formula & space group & method & formation enthalpy [eV atom⁻¹] \\
\hline
MgCdSn2O4 & #156 & PBEsol & -1.33 \\